Calculated properties

crystal & symmetry & system & theory & remark & result \\
\hline
GaAlSb2 & P-4m2, No. 115 & C-on-Al substitution (C_Al), ordered alloy & HSE & - & d_NN(C–Sb) at q = +1 2.28 Å; off-center displacement of C (charge state +1) 0.02 Å; d_NN(C–Sb) at q = -1 2.35 Å; off-center displacement of C (charge state -1) 0.02 Å \\
ZrSiO4 & I41/amd, No. 141 & P–vacancy defect pair (P_Si–V_O), charge 0, spin 1/2, about Cs symmetry, nucleus: Si with 4 O at 1.63 Å, 3.62 Å from the atom with the most spin & PBEsol on HSE06 geometries & the isotropic part lacks core polarization & isotropic hyperfine constant a(²⁹Si) -32.9 MHz; anisotropic ²⁹Si hyperfine constant b (A∥ = a + 2b) -0.70 MHz \\
wet-etch step in which aqueous HF2⁻ breaks the Ge-O bond of the GeO2 cluster model Ge(OH)3-OGe(OH)3 & - & 2 additional explicit H₂O, etchant at 1 mol L⁻¹, associative reaction path & LC-ωPBE-D3(BJ)/SMD//B3LYP-D4 & this method missed its lab check; the change with temperature is unreliable & log10 of the per-bond transition state theory rate in s⁻¹ at 80 °C in 1 M etchant 8.1 \\
clean Al(111) & - & band of the Si-Al stretch of Al bonded to two Al, C, N and Si (one mode per cell) at the reacting site after the step SiMe3* → SiMe2* + Me* (earlier: SiMe3(NMe2) dissociates at its bond to NMe2), A_cell = 1.1 nm² & r2SCAN+rVV10 & not checked against measurements; the product may have lower forms & IR band intensity per simulation cell (electric field along the surface normal) 0.2 km/mol \\
hydroxylated (101) face of α-cristobalite SiO2 with 4.9 OH nm⁻² present as single silanols & - & band of the O-H stretch of hydrogen-bonded OH bonded to Si (one mode per cell) at the reacting site after the step O-H* + MoOCl4 → O-MoOCl3* + HCl, A_cell = 1.6 nm² & rev-vdW-DF2 & the product may have lower forms & ⟨d⟩ of the stretching bonds 0.979 Å \\
uncoated rutile-phase TiO2(110) & - & ordered monolayer of the amine C6H7N (R-NH2 → RNH2*, R = phenyl) & rev-vdW-DF2 & not checked against measurements; sensitive to the slab's thickness; a small difference, which magnifies errors; at one density or more, not every molecule is bonded to the surface & energy change per molecule added on taking the packing density from 3.49 to 5.23 per nm² (negative if energy is released) -0.5 eV \\
(Si2O)≡Si• + Cl near the interface of HfO2/SiO2 on Si(001) & - & bottom interface Si(001)/SiO2, no. 4, 0.5 Å on the Si side & HSE & one site in one model; the site was built around H, so may be tight; a lower structure may be missing; not checked against measurements & energy released on binding a free Cl atom, with the defect in charge state 0 both before and after 4.35 eV; dissociation energy to release a free Cl atom with the Fermi level at the VBM of Si (positive if bound) 4.10 eV; binding energy referenced to a single Cl atom in vacuum (Fermi level midway between the Si VBM and CBM, positive for exothermic binding) 4.35 eV; binding energy referenced to a single Cl atom in vacuum (n-type limit with E_F at the Si CBM, positive for exothermic binding) 4.31 eV \\
amorphous InGaZnO_x (In/Ga/Zn molar ratio 2/3/1) & - & H atom (neighbours Ga at 1.58 Å (which has 3 O); nearest O at 2.50 and 2.62 Å) at an O vacancy with one H 6.0 Å away (charge -1; as H on metal; the missing O was bonded to 1 In and 2 Ga; the metals nearest to the vacant site are In at 2.0 Å, Zn at 2.3 Å, Ga at 2.5 Å, Ga at 3.0 Å and In at 3.1 Å) & LAK on r2SCAN geometries & such values missed their lab check, which had only other elements; a learned potential made the glass; it may ionize in a larger cell; metals trap two of the electrons, and in HSE06 such forms are almost never as stable as charge +1 & ²H quadrupole coupling constant C_Q 0.071 MHz; electric field gradient asymmetry parameter 0.19 \\
prereaction complex for the ligand exchange WH3F3(g) + BH3(g) → WH4F2(g) + BH2F(g) & - & 2S+1 = 1 & r2SCAN-D4//ωB97X-D3(BJ) & not checked against measurements & relative enthalpy at 298 K (vs. separated reactants) -119.0 kJ/mol \\
polar orthorhombic Pca21 phase of HfO2 codoped with nitrogen on 1.56% and hydrogen on 1.56% of the anion sites & - & Hf32O62NH cell relaxed to zero stress, P reversal in 32 f.u., lowest-energy path obtained with no constraints imposed & LDA & not checked against measurements & ferroelectric switching energy barrier 54.2 meV per formula unit \\
HfSiO4 & I41/amd & Ni on Hf's site, in its lowest form at each charge & HSE & not checked against measurements & relaxation volume (charge state -2, electron reservoir at the VBM) 2.8 Å^3; relaxation volume (charge state -2, electron reservoir at the CBM) -5.1 Å^3 \\
amorphous Ga2O3 & - & Ga atom (bonded to 4 O; 3.49 Å from the defect) at an O vacancy holding two H (charge 0; as two H on metals; the missing O was bonded to 3 Ga; nearest metals Ga at 1.6 Å, Ga at 2.0 Å, Ga at 2.1 Å, Ga at 3.0 Å and Ga at 3.6 Å) & r²SCAN & not checked against measurements; a learned potential made the glass; with the core hole its sign may differ & initial-state Ga 1s binding energy relative to the average for gallium in the defect-free film -0.19 eV; initial-state ΔBE(Ga 1s) vs. the same atom without the defect 0.00 eV \\
gas-phase ligand exchange Pt(CH3)2(1,5-cyclooctadiene) + Al(C2H5)3 → Pt(C2H5)(CH3)(1,5-cyclooctadiene) + Al(C2H5)2(CH3) & - & cod: 1,5-cyclooctadiene & r2SCAN-D4//ωB97X-D3(BJ) & not checked against measurements & enthalpy of reaction at 298 K -9.4 kJ/mol \\
gaseous NMe2Pr & - & name: N,N-dimethylpropylamine & binary-encounter-Bethe (BEB) theory on G0W0 levels//ωB97X-D3(BJ) & not checked against measurements & electron-impact total ionization cross section (TICS) at 10 eV 0.229 Å²; electron-impact total ionization cross section (TICS) at 12 eV 0.551 Å²; electron-impact total ionization cross section (TICS) at 15 eV 2.11 Å²; electron-impact total ionization cross section (TICS) at 20 eV 5.99 Å²; electron-impact total ionization cross section (TICS) at 30 eV 11.8 Å²; electron-impact total ionization cross section (TICS) at 50 eV 16.5 Å² \\
gaseous Pd(MeCp)(allyl) & - & name: (allyl)(methylcyclopentadienyl)palladium & binary-encounter-Bethe (BEB) theory on G0W0 levels//ωB97X-D3(BJ) & not checked against measurements & electron collisional ionisation rate coefficient in a Maxwellian plasma with kT_e = 2 eV 1.8e-15 m³/s; electron collisional ionisation rate coefficient in a Maxwellian plasma with kT_e = 3 eV 1e-14 m³/s; electron collisional ionisation rate coefficient in a Maxwellian plasma with kT_e = 5 eV 5.3e-14 m³/s; electron collisional ionisation rate coefficient in a Maxwellian plasma with kT_e = 10 eV 2.4e-13 m³/s \\
HfZrO4 & Pc & W on Hf's site next to interstitial H, polar orthorhombic phase, Hf and Zr in alternate (001) planes, charge 0, spin 1/2, about C1 symmetry, nucleus: O with 1 W at 2.05 Å, 1 H at 2.06 Å, 1 Hf at 2.09 Å and 1 Zr at 2.21 Å, 2.05 Å from the atom with the most spin & HSE & - & smallest-magnitude principal value of the ¹⁷O hyperfine tensor 7.99 MHz; ¹⁷O A-tensor eigenvalue of intermediate magnitude -9.68 MHz; oxygen-17 hyperfine interaction tensor eigenvalue farthest from zero 10.9 MHz; core-polarization contribution to the ¹⁷O isotropic hyperfine coupling constant 2.78 MHz \\
3C-SiC & - & Mg-on-Si substitution (Mg_Si), spin-polarized, total moment 1 μB at charge state -1 and 0 μB at charge state -2 & HISS + one-dimensional multiphonon theory with HSE06 coupling & such values missed their lab check badly, and real capture can be far faster & electron-capture cross section of the -1 charge state at 300 K, direct multiphonon process 2.8e-20 cm² \\
clean (111) facet of bixbyite-structured In2O3 & - & C atom (bonded to 3 H and C) of intact adsorbed acetic acid, at a coverage of 0.56/nm² & r2SCAN ΔSCF on r2SCAN+rVV10 geometries & at best metastable, as a reacted form is lower & C 1s BE (vs. E_vac of the adsorbate-free surface, one-point calibration to experiment) 289.14 eV \\
tetragonal PbTiO3 & P4mm & Nb on Pb's site, in the growth that favours it most, with chemical potentials relative to the elements of -3.69 eV for Nb and 0 eV for Pb & r2SCAN with HSE06 band edges & not checked against measurements & defect formation energy at the valence band maximum (q = +3) -3.28 eV; defect formation energy at the valence band maximum (q = +2) -1.50 eV; ΔH_f (E_F = E_VBM + E_g/2) 1.30 eV \\
near-interface Ga dangling bond (three N neighbours) with an extra H, HfO2 on GaN(0001) & - & 0.7 Å deep in GaN, interface 1, Ga-face (0001) GaN/HfO2 & HISS & one site in one model; shallow levels aren't counted; a lower structure may be missing; a form with H as a separate proton is probably lower & lowest-energy charge state over the entire GaN bandgap 0.00 e \\
gaseous TaCl5(py) & - & name: pentachloro(pyridine)tantalum & binary-encounter-Bethe (BEB) theory on G0W0 levels//ωB97X-D3(BJ) & not checked against measurements & peak total electron-impact ionisation cross-section 35.0 Å²; electron energy at the peak of the ionisation cross section 70 eV \\
reactant-complex minimum on the gas-phase potential energy surface for the protolysis GaF3 + HN(CH3)2 → Ga(N(CH3)2)F2 + HF & - & 2S+1 = 1 & PBE0-D3(BJ)//ωB97X-D3(BJ) & not checked against measurements & relative enthalpy at 298 K (vs. separated reactants) -177.5 kJ/mol \\
adsorbate-free CoSi2(111) cut to expose an intact Si-Co-Si sandwich layer & - & C atom (bonded to 3 H and C; one of 2 alike) of intact adsorbed iPrOH, at a coverage of 0.91/nm² & RPBE ΔSCF on r2SCAN+rVV10 geometries & not checked against measurements; the hole is probably overscreened in this small cell & core-level C 1s binding-energy shift (relative to C bonded to 3 H and C in gaseous iPrOH, a mean over 2 such atoms, after adding the adsorbate-free surface's work function) 0.02 eV \\
non-crystalline In-Zn oxide of metal composition In:Zn = 1:1 & - & In atom (bonded to 5 O; to 6 O without the defect; 2.88 Å from the defect) at an O vacancy (charge 0; the missing O was bonded to 3 In and 1 Zn; nearest metals Zn at 1.6 Å, In at 2.0 Å, In at 2.0 Å, In at 2.9 Å and In at 3.1 Å) & r²SCAN & such values missed their lab check, which had only other elements; a learned potential made the glass & QCC C_Q for In-115 140 MHz; electric field gradient asymmetry parameter 0.15 \\